{"formula": "monoclinic Ga2Sc3N5", "sg": "C2/m", "xc": "HSE", "cell volume per atom [Å³/atom]": 10.6}
{"formula": "cubic Mg7Zn", "sg": "Fm-3m", "xc": "r²SCAN", "cell volume per atom [Å³/atom]": 21.4}